## Mo2Ta2CN3 (Pmm2)
DFT-PBEsol results
formation enthalpy: -0.74 eV atom⁻¹

## Fe2As2O7 (C2/m)
DFT-r2SCAN results
remark: doubtful: it relaxed to a cell whose proportions differ from the given one's by over 8%
formation enthalpy: -1.35 eV atom⁻¹

## HgMn3Se2Te2 (P3m1)
DFT-HSE06 results
remark: not the ground state
formation enthalpy: -0.72 eV atom⁻¹

## LiNa4I5 (R-3m)
r2SCAN+SOC results
remark: doubtful: it includes the strain energy of another functional's geometry
formation enthalpy: -1.56 eV atom⁻¹

## Ba2Cd2O2SeTe (P3m1)
optB88-vdW results
remark: doubtful: it includes the strain energy of another functional's geometry
formation enthalpy: -1.76 eV atom⁻¹

## NbScP2 (R3m)
DFT-PBEsol results
formation enthalpy: -1.29 eV atom⁻¹

## CsGeTlCl6 (P312)
DFT-PBEsol results
formation enthalpy: -1.10 eV atom⁻¹

## InGaAlSb3 (Cc)
DFT-PBEsol results
formation enthalpy: -0.10 eV atom⁻¹

## NiTiSrAs2 (I-4m2)
DFT-PBEsol results
formation enthalpy: -0.91 eV atom⁻¹

## ZnIrHfY (F-43m)
DFT-PBEsol results
formation enthalpy: -0.50 eV atom⁻¹

## BiAuSr (P63/mmc)
DFT-PBEsol results
formation enthalpy: -0.73 eV atom⁻¹

## Rb2HfCl4Br2 (I4/mmm)
DFT (LDA) results
formation enthalpy: -2.11 eV atom⁻¹

## Mg2PH (R-3m)
RPA@r2SCAN results
formation enthalpy: -0.33 eV atom⁻¹

## Y3GaAl2N6 (P3m1)
DFT-PBEsol results
formation enthalpy: -1.16 eV atom⁻¹

## AgLa2C (R-3m)
DFT-PBEsol results
formation enthalpy: -0.07 eV atom⁻¹

## AlGa2AsS3 (Cm)
DFT-r2SCAN results
formation enthalpy: -0.83 eV atom⁻¹

## SrAu2Ga (R-3m)
PET-OMAD-S (machine-learned potential) results
formation enthalpy: -0.56 eV atom⁻¹

## Ge3Si6C (Cm)
DFT-r2SCAN results
formation enthalpy: 0.20 eV atom⁻¹

## NbLaO4 (C2/m)
MACE-MPA-0 (machine-learned potential) results
formation enthalpy: -3.16 eV atom⁻¹

## RbSbTe2 (R-3m)
DFT (LDA) results
remark: doubtful: it includes the strain energy of another functional's geometry
formation enthalpy: -0.50 eV atom⁻¹

## TiAg3S4 (P-43m)
DFT-PBEsol results
formation enthalpy: -0.49 eV atom⁻¹

## Hg2Au4YLa5 (I4mm)
PET-OMat-S (machine-learned potential) results
formation enthalpy: -0.71 eV atom⁻¹

## Al4Ga3InLa2Ba2 (I4mm)
DFT-HSE06 results
formation enthalpy: -0.45 eV atom⁻¹

## AlGaZn2Ca (I-4m2)
DFT-HSE06 results
formation enthalpy: -0.30 eV atom⁻¹